Simulation summary

Formula; Symmetry; Case; Functional; Remark; Result
reaction AlH2(hfac)* → AlH2* + hfac* on Al-terminated θ-CuAl2(001); -; hfac: hexafluoroacetylacetonate; harmonic transition-state theory on optB88-vdW//rev-vdW-DF2; "the same calculation in rev-vdW-DF2 missed its lab check on barriers; the surface itself rearranges; DFT didn't follow the whole path"; log₁₀(k_−1/s⁻¹), reverse step, per site with θ = 1 for each reacting adsorbate, T = 300 °C 3.8
adsorbate-free Ru(0001); -; "N atom (bonded to 2 C and Hf, and to Ru of the surface; one of 3 alike) of intact adsorbed Hf(NEtMe)4, coverage 0.63 per nm²"; PBEsol ΔSCF on r2SCAN+rVV10 geometries; not checked against measurements; core-level N 1s binding-energy shift (relative to N bonded to 2 C and Hf in gaseous Hf(NEtMe)4, after adding the adsorbate-free surface's work function) 0.99 eV
α-Ga2O3; R-3c, no. 167; interstitial Fe; HSE06; "a lower state may be missing; less sure for a partly filled d or f shell; the host's gap may be too narrow; this method missed its lab check"; "trap level Et − Ev (4+/3+) 0.89 eV; trap depth Ec − Et (4+/3+) 3.74 eV; trap level Et − Ev (3+/2+) 2.06 eV; trap depth Ec − Et (3+/2+) 2.58 eV; trap level Et − Ev (2+/+) 4.47 eV; trap depth Ec − Et (2+/+) 0.17 eV"
adsorbate-free W(110); -; "O atom (bonded to H and C, and to W of the surface; donating an H bond to O) of intact adsorbed acetylacetone (enol), coverage 0.88 per nm²"; PBEsol ΔSCF on r2SCAN+rVV10 geometries; not checked against measurements; core-level O 1s binding-energy shift (relative to O bonded to H and C in gaseous Hacac, after adding the adsorbate-free surface's work function) -0.89 eV
TiAl; P4/mmm; N migration by the interstitial mechanism, in the fastest direction, within the (001) plane; RPBE + harmonic transition-state theory on rescaled r2SCAN geometries and vibrations; "not checked against measurements; run without spin, though r2SCAN would give the crystal moments; reaching this path from the most stable site may cost more"; "log10 of the diffusion coefficient in m²/s at 100 °C -32.9; log10 of the diffusion coefficient in m²/s at 400 °C -21.0; log10 of the diffusion coefficient in m²/s at 800 °C -15.5; Arrhenius activation energy Ea of diffusion at 400 °C 1.98 eV; base-10 logarithm of the Arrhenius prefactor for diffusion in m²/s at 400 °C -6.2"
LiNbO3-type TaLiO3; -; B-on-O substitution; r2SCAN with HSE06 band edges; such peaks were too low in GaN; PL band maximum ħω_max for radiative capture of a VBM hole in charge state +3 1.25 eV
wurtzite AlN; P63mc; interstitial H next to interstitial H, in its lowest form at each charge; r2SCAN; "the pair may not be bound; not checked against measurements"; "trap level Et − Ev (0/2-) 3.61 eV; pressure coefficient of the (0/-2) charge transition level with respect to the valence band edge 11 meV/GPa; pressure coefficient of EC − ε(0/-2) 31 meV/GPa"
Mo(110) with a 0.5 ML p(2×1) O overlayer in threefold hollow sites; -; reaction TiCl4 → TiCl3* + Cl* (dissociative adsorption), 1.12 nm² cell; rev-vdW-DF2//r2SCAN+rVV10; not checked against measurements; "energy of reaction, from isolated reactants to product -2.14 eV; product energy referenced to the separated reactants, at the energetically preferred site found -2.66 eV"
cyclic adsorbate cyclo[CH2CH2CH2CHCHCH] on a Ni(111) slab; -; -; RPBE//rev-vdW-DF2; the same calculation in rev-vdW-DF2 missed its lab check; formation energy w.r.t. CH4(g) + H2(g) 6.62 eV
gas-phase reaction e + BH2(NH3) → BH(NH3) + H⁺ + 2e; -; -; ωB97M-V//ωB97X-D3(BJ); "not checked against measurements; a ground state's spin is unsure"; reaction threshold energy from thermochemistry at 0 K 17.54 eV
4H-SiC; P63mc; interstitial Ni, 4H polytype, charge +1, spin 1/2, about Cs symmetry, nucleus: C with 4 Si at 1.88 to 1.89 Å, 4.74 Å from the atom with the most spin, mean of 2 alike; r2SCAN on HSE06 geometries; in a test radical the isotropic part was over 25% off the all-electron value; "A_iso(¹³C) 5.77 MHz; dipolar part of the ¹³C hyperfine interaction, (A∥ − A_iso)/2 3.20 MHz"
α-cristobalite SiO2(101) surface with 4.9 single silanol groups per nm²; -; "O atom (in C6H20GeHfN3O3; bonded to Ge and Hf; accepting an H bond from O) of the adsorbed product of the step Ge-O-H* + Hf(NMe2)4 → Ge-O-Hf(NMe2)3* + HNMe2 (earlier: GeCl4 binds at O-H and loses Cl as HCl, then H2O replaces the grafted group's Cl with OH, releasing HCl (three times)), coverage 0.61 per nm²"; r2SCAN+rVV10; the product may have lower forms; "d_O-Ge 1.75 angstrom; d_O-Hf 2.03 angstrom; d(H···A) of the H-bond accepted from O 1.71 angstrom; z coordinate relative to the highest non-hydrogen atom of the slab without adsorbate 1.0 angstrom"
wurtzite GaN; P63mc; Os on Ga's site, net spin 1 μB at charge +2 and 0 μB at charge +1; HISS; -; "ΔQ (+2/+1) 1.40 amu^½ Å; largest atomic displacement between the +2 and +1 charge states 0.07 angstrom"
[In(H2O)6]³⁺(aq) + C3H3NS(aq) ⇌ [In(C3H3NS)(H2O)5]³⁺(aq) + H2O; -; ligand, in any protonation state: thiazole; PBE0-D3(BJ)/SMD//B3LYP-D4 with 12 explicit outer waters; "the same calculation in ωB97M-V/SMD missed its lab check; the method's mean absolute error on like measurements is 2.2 log units"; log10 K_assoc at T = 25 °C 2.4
fragmentation of surface-bound (CH3)3CN into surface-bound CH3C(CH3)N and CH3 on the silicon-terminated (10-11) face of MoSi2 in its hexagonal form; -; -; r2SCAN+rVV10//rev-vdW-DF2; the same calculation in rev-vdW-DF2 missed its lab check; forward barrier Ea,fwd, referenced to the adsorbed reactant 2.08 eV
the reaction SiBrCH3* → CH3* + SiBr* on Si-terminated C54-TiSi2(111); -; -; r2SCAN+rVV10//rev-vdW-DF2; the same calculation in rev-vdW-DF2 missed its lab check; forward barrier Ea,fwd, referenced to the adsorbed reactant 1.52 eV
amorphous InGaZnO4; -; "O atom (bonded to 1 Ga and 3 Zn; 2.90 Å from the defect) at an O vacancy holding one H (charge -1; as H on metal; the missing O was bonded to 3 In and 1 Zn; nearest metals Zn at 1.7 Å, In at 2.0 Å, In at 2.3 Å, In at 2.3 Å and Zn at 3.0 Å)"; HSE06 on r2SCAN geometries; "such values missed their lab check; a learned potential made the glass; it may ionize in a larger cell; metals trap two of the electrons, and in HSE06 such forms are almost never as stable as charge +1"; ¹⁷O quadrupolar coupling constant C_Q 2.29 MHz
gas-phase reaction SiCl3N(C(CH3)(NCH3))(CH3) → SiCl3NHCH3 + CH3NCCH2; -; -; optB88-vdW//PBE0-D3(BJ); not checked against measurements; heat of reaction, ΔH, at 298 K 146.3 kJ/mol
tetragonal Al3Ru2; I4/mmm, no. 139; F hopping between interstitial positions, in the fastest direction, within the (001) plane; RPBE + harmonic transition-state theory on rescaled r2SCAN geometries and vibrations; "not checked against measurements; the barrier differs much at the rougher settings that chose the path; most of the impurity would be trapped at vacancies, so a measured diffusivity would be lower"; "log10 of the diffusion coefficient in m²/s at 100 °C -14.6; log10 of the diffusion coefficient in m²/s at 400 °C -11.4; log10 of the diffusion coefficient in m²/s at 800 °C -9.9; Arrhenius activation energy Ea of diffusion at 400 °C 0.53 eV; base-10 logarithm of the Arrhenius prefactor for diffusion in m²/s at 400 °C -7.4"
gas-phase dissociation Zn(EtCp)2⁻ (rearranged) → Zn(EtCp)⁻ (as loosely held pieces) + EtCp; -; -; ωB97M-V//ωB97X-D3(BJ); not checked against measurements; ΔE_diss(0 K) 1.10 eV
gas-phase reaction Nb(NEtMe)5 + NH3 → Nb(NH2)(NEtMe)4 + HNEtMe; -; -; PBE0-D3(BJ); -; "transition-state imaginary wavenumber (magnitude) 1249 cm^-1; TS N-H bond distance (cleaving bond) 1.242 angstrom; TS Nb-N bond distance (cleaving bond) 2.345 angstrom; TS N-H bond distance (bond being made) 1.344 angstrom; TS Nb-N bond distance (bond being made) 2.279 angstrom"
monolayer SnSe2 on monolayer HfSe2 (parallel, AbC AbC → AbC BcA sliding); -; sites lettered from the bottom, anions in capitals, strained to a common lattice; r2SCAN+rVV10; not checked against measurements; "sliding barrier (out of AbC AbC stacking) 22.03 meV per unit cell; sliding barrier per area (out of AbC AbC stacking) 1.780 meV/Å²; sliding barrier (out of AbC BcA stacking) 8.07 meV per unit cell; peak interlayer shear stress (out of AbC AbC stacking) 357 MPa"
aqueous Si(OSiH3)2(NH2)-NHSiH3 + HF reaction (Si–N cleavage, silicon oxynitride cluster model); -; 3 further explicit waters, etchant at 1 mol/L, associative path; ωB97M-V/C-PCM//B3LYP-D4; this method missed its lab check; "Gibbs free energy of the third intermediate (adduct) relative to the separated reactants at 25 °C -39.7 kJ/mol; ΔG(TS4) vs. separated reactants (Si–N cleavage, 25 °C) -21.1 kJ/mol; product-complex free energy at 25 °C, referenced to the free reactants -63.1 kJ/mol"
gaseous AlCl3(AsH3); -; name: (arsine)trichloroaluminium; binary-encounter-Bethe (BEB) theory on Hartree-Fock orbitals with an ωB97M-V threshold; not checked against measurements; "total ionisation cross section σ_ion for 100 eV electrons 15.5 Å²; total ionisation cross section σ_ion for 200 eV electrons 11.8 Å²; total ionisation cross section σ_ion for 500 eV electrons 6.66 Å²; total ionisation cross section σ_ion for 1000 eV electrons 3.97 Å²"
orthorhombic NiAl3; Pnma, no. 62; Cl-on-Al substitution, the 4c Al site; PBEsol + defect scattering theory; not checked against measurements; direction-averaged residual resistivity per atomic percent in the dilute limit 35.6 μΩ cm per at.%
Hf0.5Zr0.5O2 in the monoclinic P21/c phase with cation-site fractions of 12.5% Al and 6.25% Si and a compensating O-site vacancy fraction of 3.12%; -; stress-free, one quasi-random Hf13Zr13Al4Si2O62 cell; PBEsol; not checked against measurements; average ion-clamped dielectric constant ε∞ 4.73
NH3* on Al/Ni-terminated NiAl(110); -; 0.94 nm² cell; harmonic free energies on r2SCAN+rVV10//rev-vdW-DF2; "not checked against measurements; rough, and ignores reactions"; "equilibrium adlayer density at 200 °C in 10 Pa NH3 0.0 per nm²; equilibrium adlayer density at 300 °C in 10 Pa NH3 0.0 per nm²; equilibrium adlayer density at 400 °C in 10 Pa NH3 0.0 per nm²"
monoclinic HfO2; P2_1/c, no. 14; Be-on-Hf substitution, charge -2, Be relaxed off the site, like an interstitial beside a vacancy, no free-carrier scattering, 1e20 defects/cm³; PBEsol (partly with r2SCAN force constants) + T-matrix and Boltzmann transport; "the same calculation in r2SCAN missed its lab check on dopants that give free carriers; the defect's scattering is probably a little low; the host's anharmonic force constants fit less well than usual"; "average defect scattering rate of 1.5 THz phonons from the force-constant difference alone 28 ns⁻¹; average defect scattering rate of 2 THz phonons from the force-constant difference alone 160 ns⁻¹; average defect scattering rate of 3 THz phonons from the force-constant difference alone 86 ns⁻¹; average defect scattering rate of 4 THz phonons from the force-constant difference alone 79 ns⁻¹; average defect scattering rate of 6 THz phonons from the force-constant difference alone 90 ns⁻¹; average defect scattering rate of 8 THz phonons from the force-constant difference alone 94 ns⁻¹"
gas-phase reaction GaMe2(OiPr) + HF → GaMeF(OiPr) + CH4; -; -; transition-state theory on ωB97M(2)//PBE0-D3(BJ); "not checked against measurements; the barrier from the reactants' complex may be much higher"; "base-10 logarithm of the per-molecule reaction rate in s⁻¹ at 200 °C and p(co-reactant) = 100 Pa -1.8; base-10 logarithm of the per-molecule reaction rate in s⁻¹ at 300 °C and p(co-reactant) = 100 Pa -1.0; base-10 logarithm of the per-molecule reaction rate in s⁻¹ at 400 °C and p(co-reactant) = 100 Pa -0.5"
isolated Fe⁰–Ba⁰ atom pair; -; lowest electronic state found, relative to the separate atoms; scalar-relativistic MP2; not checked against measurements; "pair potential V(r) at r = 0.9 Å 240.8 eV; pair potential V(r) at r = 1 Å 144.0 eV; pair potential V(r) at r = 1.1 Å 87.16 eV; pair potential V(r) at r = 1.2 Å 52.50 eV"
gas-phase reaction InMe2(NEtMe) → InHMe2 + MeN=CHMe; -; -; transition-state theory on ωB97M(2)//PBE0-D3(BJ); not checked against measurements; "decadic logarithm of k∞ in s⁻¹ at a temperature of 200 °C -2.3; decadic logarithm of k∞ in s⁻¹ at a temperature of 300 °C 0.4; decadic logarithm of k∞ in s⁻¹ at a temperature of 400 °C 2.3"
isolated Ar⁰–As⁰ atom pair; -; lowest electronic state found, head-on collision, by centre-of-mass energy; scalar-relativistic ωB97M-V; not checked against measurements; "minimum internuclear distance at a collision energy of 1 eV 2.523 angstrom; minimum internuclear distance at a collision energy of 3 eV 2.000 angstrom; minimum internuclear distance at a collision energy of 10 eV 1.609 angstrom; minimum internuclear distance at a collision energy of 30 eV 1.323 angstrom; minimum internuclear distance at a collision energy of 100 eV 1.023 angstrom; minimum internuclear distance at a collision energy of 300 eV 0.751 angstrom"